Simulation summary

the reaction Ru(tmm)(CO)3* + O* → Ru(CO)3* + CH2C(CH2)CH2O* on Ru(10-15), tmm: trimethylenemethane by harmonic transition-state theory on r2SCAN+rVV10//rev-vdW-DF2 (remark: the same calculation in rev-vdW-DF2 missed its lab check on barriers; the saddle is only one stage's, and another may be higher; a much lower path may exist; DFT didn't follow the whole path) => lg(k_f/s⁻¹) at 200 °C, site-normalised, unit coverages -19.4, lg(k_f/s⁻¹) at 300 °C, site-normalised, unit coverages -13.8, lg(k_f/s⁻¹) at 400 °C, site-normalised, unit coverages -9.8, log10 k_b (s⁻¹ per site, unit coverages) at 300 °C -10.8